Computed values

In3BN4 (P-43m, No. 215) by r²SCAN -> density 6.832 g cm⁻³, mean NN distance 1.836 Å, a 4.641 Å, ⟨d⟩ from the B site to its 4 NNs 1.642 Å
Bi2TeS (R3m, No. 160) by PBEsol -> density 8.694 g cm⁻³, mean NN distance 2.992 Å, a 3.916 Å, c-axis length 24.92 Å, ⟨d⟩ from the Bi site to its 6 NNs 3.073 Å [experiment: Bi2TeS (ingodite, P-3m1): density = 7.98 g/cm³ (from X-ray cell)]
SnRb2Br6 (I4/m, No. 87) by PBEsol -> density 4.245 g cm⁻³, mean NN distance 2.831 Å, a 7.432 Å, c-axis length 10.89 Å, ⟨d⟩ from the Sn site to its 6 NNs 2.620 Å
Zn2Mg3Ag (Amm2, No. 38) by r²SCAN -> density 4.885 g cm⁻³, mean NN distance 2.813 Å, unit-cell edge length b 8.725 Å, c-axis length 5.199 Å, mean interatomic distance between zinc and its 12 nearest neighbouring atoms 2.912 Å, mean interatomic distance between magnesium and its 12 nearest neighbouring atoms 2.945 Å
Li2CsF3 (I4/mmm, No. 139) by PBEsol -> density 4.254 g cm⁻³, mean NN distance 2.122 Å, a 3.984 Å, c-axis length 10.02 Å, ⟨d⟩ from the Cs site to its 8 NNs 2.981 Å
Mg6CdZnSe8 (P4/mmm) by r²SCAN -> density 4.799 g cm⁻³, mean NN distance 2.700 Å, a 5.495 Å, c-axis length 10.95 Å, ⟨d⟩ from the Se site to its 6 NNs 2.744 Å
cubic Fe3O4, uniaxially strained by -3% along [001] by r²SCAN -> density 5.133 g cm⁻³, mean NN distance 1.953 Å, shortest center-to-vertex distance in the Fe coordination polyhedron 1.919 Å, maximum first-shell bond length around iron 2.067 Å, mean transverse strain ε_trans 1.179 % [experiment: unstrained Fe3O4 (magnetite, Fd-3m): density = 5100 kg/m³ (293 K)]
Fr2Tl3InCl6 (Amm2) by r²SCAN (remark: doubtful: the cells may differ in a second way, such as a distortion that only some of them made, so their differences needn't come from the stated change) -> density 5.072 g cm⁻³, mean NN distance 3.060 Å, a 6.568 Å, unit-cell edge length b 6.704 Å, c-axis length 20.62 Å, mean interatomic distance between thallium and its 6 nearest neighbouring atoms 3.305 Å
Pd2V (Cmcm, No. 63) by PBEsol -> density 10.45 g cm⁻³, mean NN distance 2.640 Å, a 8.173 Å, unit-cell edge length b 4.643 Å, c-axis length 4.416 Å, ⟨d⟩ from the Pd site to its 12 NNs 2.706 Å
WSn2MgO6 (R3, No. 146) by PBEsol -> density 7.022 g cm⁻³, mean NN distance 2.016 Å, a 5.641 Å, average distance from the Sn site to its first coordination shell 2.460 Å
In2GeBr2I2 (C2/m, No. 12) by PBEsol -> density 5.135 g cm⁻³, mean NN distance 2.977 Å, a 15.40 Å, unit-cell edge length b 4.173 Å, c-axis length 7.844 Å, interaxial angle β in the conventional cell 113.3 degrees
RuMnScSi2 (I-4m2, No. 119) by r²SCAN -> density 5.574 g cm⁻³, mean NN distance 2.485 Å, mean interatomic distance between manganese and its 4 nearest neighbouring atoms 2.377 Å, mean interatomic distance between ruthenium and its 4 nearest neighbouring atoms 2.377 Å
InTaF6 (Fm-3m, No. 225) by HSE06 -> density 3.189 g cm⁻³, mean NN distance 2.021 Å, a 9.485 Å
A15 AuTa3 by r²SCAN -> density 17.37 g cm⁻³, mean NN distance 2.682 Å, a 5.210 Å, ⟨d⟩ from the Au site to its 12 NNs 2.913 Å [experiment: a = 5.222 Å (Cr3Si type)]
GaYRb2Br6 (R-3, No. 148) by r²SCAN -> density 3.625 g cm⁻³, mean NN distance 2.955 Å, a 8.234 Å, c-axis length 18.94 Å, ⟨d⟩ from the Y site to its 6 NNs 2.795 Å
Au2NiSn (P4/mmm) by PBEsol -> density 14.46 g cm⁻³, mean NN distance 2.821 Å, a 3.989 Å, c-axis length 4.122 Å, ⟨d⟩ from the Au site to its 12 NNs 2.852 Å
Zr2SSe2Te (P3m1, No. 156) by r2SCAN+D3(BJ) -> density 5.234 g cm⁻³, mean NN distance 2.681 Å, a 3.804 Å, c-axis length 12.66 Å, ⟨d⟩ from the Zr site to its 6 NNs 2.712 Å
BiPdCe (P63/mmc, No. 194) by PBEsol -> density 10.40 g cm⁻³, mean NN distance 2.916 Å, a 4.707 Å, c-axis length 7.584 Å, ⟨d⟩ from the Bi site to its 3 NNs 2.717 Å
In2Al2S2TeSe (Pm) by PBEsol -> density 4.806 g cm⁻³, mean NN distance 2.433 Å, a 4.536 Å, unit-cell edge length b 3.977 Å, c-axis length 10.62 Å, interaxial angle β in the conventional cell 90.50 degrees
RuW2MoCN (Imm2, No. 44) by r²SCAN -> density 13.62 g cm⁻³, mean NN distance 2.086 Å, mean interatomic distance between molybdenum and its 3 nearest neighbouring atoms 2.122 Å, mean interatomic distance between tungsten and its 3 nearest neighbouring atoms 2.090 Å
Nb2Ti2CN3 (Amm2, No. 38) by r²SCAN -> density 6.617 g cm⁻³, mean NN distance 2.190 Å, a 2.783 Å, unit-cell edge length b 5.912 Å, c-axis length 10.24 Å, ⟨d⟩ from the Ti site to its 6 NNs 2.192 Å
BaSrCa4P4 (C2/m) by HSE06 -> density 2.838 g cm⁻³, mean NN distance 2.941 Å, a 17.40 Å, unit-cell edge length b 4.735 Å, c-axis length 8.196 Å, interaxial angle β in the conventional cell 118.1 degrees
AlGa4As5 (I-4m2, No. 119) by HSE06 -> density 4.925 g cm⁻³, mean NN distance 2.460 Å, a 4.019 Å, c-axis length 28.41 Å, ⟨d⟩ from the Al site to its 4 NNs 2.458 Å
BiIn2Sb (P-4m2, No. 115) by r²SCAN -> density 6.308 g cm⁻³, mean NN distance 2.870 Å, mean interatomic distance between antimony and its 4 nearest neighbouring atoms 2.857 Å, mean interatomic distance between bismuth and its 4 nearest neighbouring atoms 2.908 Å
Ta3Nb3As3SbP2 (C2) by r²SCAN -> density 9.696 g cm⁻³, mean NN distance 2.564 Å, a 4.904 Å, unit-cell edge length b 11.72 Å, c-axis length 7.729 Å, interaxial angle β in the conventional cell 108.5 degrees
Pt3S (Cmcm) by PBEsol -> density 16.14 g cm⁻³, mean NN distance 2.304 Å, a 7.387 Å, unit-cell edge length b 5.175 Å, c-axis length 6.644 Å, ⟨d⟩ from the Pt site to its 2 NNs 2.341 Å
AuPd4 (C2/m, No. 12) by r²SCAN -> density 13.39 g cm⁻³, mean NN distance 2.767 Å, a 4.841 Å, unit-cell edge length b 2.795 Å, c-axis length 11.53 Å, interaxial angle β in the conventional cell 98.02 degrees
zinc blende MgSe by r²SCAN -> density 3.261 g cm⁻³, mean NN distance 2.575 Å, a 5.947 Å, minimum Mg–neighbor distance d_min 2.575 Å [experiment: MgSe (cubic): density = 4.2 g/cm³]
BeHF (I212121) by HSE06 -> density 1.462 g cm⁻³, mean NN distance 1.473 Å, unit-cell edge length b 4.648 Å, c-axis length 6.785 Å, mean interatomic distance between hydrogen and its 2 nearest neighbouring atoms 1.437 Å
SnAu2BaS2Se2 (C2, No. 5) by PBEsol -> density 6.769 g cm⁻³, mean NN distance 2.487 Å, a 10.44 Å, unit-cell edge length b 7.773 Å, c-axis length 6.672 Å, interaxial angle β in the conventional cell 127.8 degrees
PdCaO3 (P63mc, No. 186) by HSE06 -> density 4.722 g cm⁻³, mean NN distance 2.030 Å, a 5.465 Å, c-axis length 5.288 Å, ⟨d⟩ from the Ca site to its 9 NNs 2.725 Å
ScTa3Zr2 (P-62m) by r²SCAN -> density 10.42 g cm⁻³, mean NN distance 3.031 Å, a 5.277 Å, c-axis length 5.092 Å, ⟨d⟩ from the Ta site to its 12 NNs 3.071 Å